DFT results

formula, space group, case, theory, surface energy σ [J m⁻²]
Y3PSb2, I4/mmm, "(110) surface, 11.9 Å film", r2SCAN meta-GGA, 0.6